Simulation summary

1. S at the Σ9 (114)[1-10] symmetric tilt boundary in face-centred cubic Cu, substituting for Cu, 0.92 solute atoms per nm²: DFT-r2SCAN (remark: a lower structure may exist) minimum S-Cu distance 2.38 Å, Bader-analysis charge state of the sulfur solute (negative = electrons gained) -0.76 e, normal expansion relative to the clean grain boundary 0.03 Å